compound	space group	case	method	remark	stretching force constant between O and Si (the 2 nearest Si among the neighbors of O and of its starting site) [eV/Å²]	stretching force constant between O and Si (the 3rd to 4th nearest Si among the neighbors of O and of its starting site) [eV/Å²]
diamond cubic Si	Fd-3m	O on Si's site, charge -1, 1 unpaired electron, O relaxed off the site, like an interstitial beside a vacancy	GGA-PBEsol	from a small supercell, whose images affect the defect strongly; rough, as an atom is too loosely held to be harmonic; sensitive to a small gap between the defect's levels	16.1	0.6